DFT results

crystal & symmetry & system & method & theoretical band-gap energy [eV] \\
\hline
Ti2CuPdGa2 & P-6m2 & - & HSE06 & 0.00 \\
CsRbLi2Te2 & P4mm & on the lattice of CsKLi2Te2 & HSEsol & 3.04 \\
MnIn & P6/mmm, no. 191 & -2% uniaxial strain along [11-20] & HSE06 & 0.00 \\
KGeP & P3m1, no. 156 & - & M06-2X & 3.45 \\
Cs3NaW2O8 & P-3m1 & - & LC-ωPBE & 11.96 \\
CdHg5S4Te2 & P3m1 & +2% uniaxial strain along [11-20] & HSE06 & 0.00 \\
Sc3In2GaN6 & P-3m1 & - & HSE06 & 2.97 \\
monoclinic aluminium niobate & - & - & HSE06 & 5.12 \\
Pt$_{2}$Fe$_{7}$ & P$\bar{3}$1m, no. 162 & - & HSEsol & 0.00 \\
HfSc$_{2}$B$_{6}$ & P6/mmm, no. 191 & - & PBEsol & 0.00 \\
ScPdCu & Cmcm, no. 63 & - & HSE06 & 0.00 \\
Zn$_{5}$S$_{2}$Se$_{2}$Te & R3m, no. 160 & -1.5% biaxial strain in the (10-10) plane & HSE12+SOC & 1.30 \\